r²SCAN gives Mo4IrPt2Ni [Amm2] a mean atomic volume of 14.7 A^3/atom.